DFT results

At the GGA-PBEsol level, Ti3SiGe5 [C2] shows a formation energy of -0.53 eV per atom.
At the r²SCAN level, V3Mo3Si2 [R32] shows a lattice constant a of 6.753 Å and a lattice constant c of 8.271 Å.
According to r²SCAN, an arsenic substitutional on selenium (site 1 of 5) in Hf2Pt3Se5Te5 [Cm] (1 in 10) (remark: doubtful: it includes the strain energy of another functional's geometry) has a substitution energy of 0.14 eV.
According to optB88-vdW, an aluminum substitutional on niobium (7-fold site) in Nb5Te4 [I4/m] (6.67% Al) (remark: doubtful: the cells may differ in a second way, such as a distortion that only some of them made, so their differences needn't come from the stated change) has a density of states within about 0.4 eV of the Fermi level of 0.554 states/eV per atom.